{"formula": "AuCuSb", "sg": "Pmm2", "xc": "PBEsol", "lattice parameter a [Å]": 4.051, "cell length b [Å]": 4.211, "unit-cell edge length c [Å]": 6.441, "calculated density [g/cm^3]": 11.55, "avg. NN distance rNN [Å]": 2.669, "shortest bond length from Au to its first coordination sphere [Å]": 2.622}
{"formula": "ordered TiSi0.5Ge0.5", "sg": "C2/m", "case": "(001)-plane biaxial strain: -3.6%, cell clamped out of plane", "xc": "PBEsol", "avg. NN distance rNN [Å]": 2.523, "shortest bond length from Si to its first coordination sphere [Å]": 2.513, "first-shell Si bond distance (max.) [Å]": 3.023}
{"formula": "Co4ErSi", "sg": "P-6m2", "xc": "MACE-MPA-0 (machine-learned potential)", "atomic volume [Å3/atom]": 13.6}
{"formula": "Mg2Zn3O5", "sg": "Imm2", "case": "+0.5% biaxial strain in the (010) plane", "xc": "PBEsol", "hole effective mass (harmonic mean over directions) [m_e]": 1.170, "total energy per atom referenced to zero strain [meV atom⁻¹]": 0.346, "avg. in-plane stress (+ = tension) [GPa]": 1.109}
{"formula": "S2Te2TiW", "sg": "P-6m2", "case": "under an applied pressure of 1 GPa", "xc": "r2SCAN+rVV10", "atomic volume [Å3/atom]": 21.4}
{"formula": "Pb6SeTe5", "sg": "P2/m", "xc": "GFN1-xTB (tight binding)", "remark": "without LO-TO splitting", "highest Γ-point phonon frequency [cm-1]": 172}
{"formula": "Fe3Mn2Ni", "sg": "P4/mmm", "xc": "WC", "mean density of states in a window of roughly ±0.2 eV centred on EF [states/eV per atom]": 1.477, "spin polarization near EF [%]": -2.83, "max. atomic spin moment ms [μ_B]": 2.072}
{"formula": "Ge2PbSn", "sg": "Pmm2", "case": "sheared by +1.5% between the [010] and [100] axes", "xc": "r2SCAN", "mean density of states in a window of roughly ±0.2 eV centred on EF [states/eV per atom]": 0.146, "total energy per atom referenced to zero strain [meV atom⁻¹]": 0.381, "shear stress τ [GPa]": 0.268}
{"formula": "La4MgOS6", "sg": "P63mc", "xc": "LDA", "computed band gap [eV]": 2.75}
{"formula": "MgO4PdSr2", "sg": "P4/mmm", "xc": "LDA", "atomic volume [Å3/atom]": 16.7}
{"formula": "FeO6Sr2Ti", "sg": "Fm-3m", "xc": "LAK", "remark": "doubtful", "formation energy per atom [eV per atom]": -2.89}
{"formula": "Li2O6TiW", "sg": "P4/m", "xc": "PBEsol", "formation energy per atom [eV per atom]": -2.46}
{"formula": "FeO6Pb2Ta", "sg": "Fm-3m", "xc": "PET-OMat-S (machine-learned potential)", "atomic volume [Å3/atom]": 12.7}
{"formula": "δ-WN", "sg": "P-6m2", "case": "-1.5% biaxial strain in the (0001) plane", "xc": "PBEsol", "remark": "without LO-TO splitting", "highest Γ-point phonon frequency [cm-1]": 497}
{"formula": "rutile TiO2", "sg": "P42/mnm", "xc": "PBEsol", "remark": "doubtful: it includes the strain energy of another functional's geometry", "relative energy (anatase structure taken as zero) [meV atom⁻¹]": 21.07}
{"formula": "Ti2CoCu", "sg": "P4/mmm", "case": "+1% uniaxial strain along [100]", "xc": "PBE", "mean density of states in a window of roughly ±0.2 eV centred on EF [states/eV per atom]": 1.168, "Fermi velocity averaged over the Fermi surface [10⁵ m/s]": 2.680}